Simulation summary

According to PET-OMAD-S (machine-learned potential), C15b Cu<sub>4</sub>MgSn (-1% biaxial strain parallel to (001)) has a lowest optical-branch frequency at the BZ center (negative for an imaginary mode) of 68.96 cm⁻¹.
At the PET-OMat-S (machine-learned potential) level, HfNTi [P3m1] shows an E<sub>form</sub> of -1.27 eV per atom.
At the DFT-LDA level, Cl<sub>6</sub>CsInK<sub>2</sub> [R3] (remark: without LO-TO splitting) shows a top zone-centre optical mode of 272 cm⁻¹.
According to DFT (PBEsol), CuLuSe<sub>2</sub> [C2/m] has a θ<sub>D</sub> from elastic constants of 236.0 K.
At the r2SCAN meta-GGA level, CaSnTe<sub>2</sub> [P4/mmm] (-3% biaxial strain parallel to (001)) (remark: doubtful: the gap is so narrow that the bands may be crossed or inverted) shows a calculated E<sub>gap</sub> of 0.08 eV.
At the r2SCAN meta-GGA level, Ba<sub>2</sub>CrO<sub>4</sub> [I4/mmm] shows a mean density of states in a window of roughly ±0.2 eV centred on E<sub>F</sub> of 0.495 states/eV per atom, a spin polarisation near the Fermi level of 100 %, an arithmetic mean of the Voigt and Reuss shear moduli of 40.66 GPa, a VRH-averaged elastic modulus E of 106.5 GPa, an elastic constant C<sub>11</sub> of 122.2 GPa and an elastic constant C<sub>12</sub> of 91.58 GPa.
According to r2SCAN meta-GGA, MgGa3 [I4/mmm] has an atomic volume of 17.9 Å³ per atom.
At the AM05 level, CrSn<sub>4</sub> [Im-3m] (at the lattice parameters of CrAl<sub>4</sub>) shows a mean density of states in a window of roughly ±0.2 eV centred on E<sub>F</sub> of 0.616 states/eV per atom, a spin polarisation near the Fermi level of 17.90 % and a max. atomic spin moment m<sub>s</sub> of 1.332 μB.
According to r2SCAN+D3(BJ), TeS2 [R-3m] (+3.6% uniaxial strain along [11-20], other dimensions held) has a calculated smallest direct gap of 0.541 eV.
According to HSE06 hybrid DFT, O<sub>6</sub>Sc<sub>2</sub>SnZn [R3] has an E<sub>form</sub> of -2.67 eV per atom.
According to DFT (PBEsol), FeNaO<sub>3</sub> [R-3] has a lattice parameter a of 4.933 Å, a c-axis length of 15.53 Å, a theoretical density of 3.862 g/cc and an average distance from each atom to its closest neighbor of 1.908 Å.
According to HSE06 hybrid DFT, CdHgS<sub>3</sub>SeZn<sub>2</sub> [Pm] has an E<sub>form</sub> of -0.72 eV per atom.
According to DFT-LDA, MoWAl [I4mm] has a mean density of states in a window of roughly ±0.2 eV centred on E<sub>F</sub> of 0.754 states/eV per atom and a mean magnitude of the group velocity on the Fermi surface of 3.582 10⁵ m/s.
At the HSE06 hybrid DFT level, Cl<sub>2</sub>FRb [P4/mmm] shows a calculated E<sub>gap</sub> of 3.93 eV.
According to BLYP, AlCr<sub>2</sub>Fe [Pmmm] (+2.4% biaxial strain parallel to (001)) (remark: doubtful) has an atomic volume of 12.6 Å³ per atom.
At the vdW-DF3-opt2 level, CrV<sub>3</sub> [Fm-3m] shows an atomic volume of 12.6 Å³ per atom.
According to PET-OMAD-S (machine-learned potential), Al<sub>2</sub>BiGa<sub>2</sub>P<sub>2</sub>Sb [Pmm2] has a bulk modulus B<sub>0</sub> of 60 GPa.
According to DFT-LDA, Al3Se2S2 [C2/m] has an atomic volume of 18.3 Å³ per atom.
According to PET-OMat-S (machine-learned potential), delafossite silver indium oxide (+2.4% uniaxial strain parallel to [1-100]) has a lowest optical-branch frequency at the BZ center (negative for an imaginary mode) of 79.80 cm⁻¹.
At the r2SCAN meta-GGA level, Au<sub>2</sub>InPd [P4/mmm] shows an E<sub>form</sub> of -0.31 eV per atom.
According to DFT (PBEsol), Al3P2As [I-4m2] (remark: doubtful) has a conduction-band effective mass of 0.31 m₀.
At the r2SCAN meta-GGA level, Ag<sub>2</sub>CuMg [I4/mmm] (-1.2% biaxial strain parallel to (110)) (remark: without LO-TO splitting) shows a top zone-centre optical mode of 268 cm⁻¹.
At the r2SCAN meta-GGA level, NRhTi<sub>2</sub> [R-3m] shows a lowest optical-branch frequency at the BZ center (negative for an imaginary mode) of 111.2 cm⁻¹, a ρ<sub>ab</sub> (phonon-limited, 300 K) of 30.68 uOhm cm, a phonon-limited resistivity along the c axis at 300 K of 67.20 uOhm cm, a λ<sub>e</sub>-ph of 0.703 and a conduction-electron mean free path at 300 K of 2.751 nm.
According to r2SCAN+D3(BJ)+SOC, sphalerite zinc telluride (-1.5% (001) biaxial strain, out-of-plane dimension fixed) has a strain energy of 4.693 meV atom⁻¹ and a mean in-plane stress (negative in compression) of -1.846 GPa.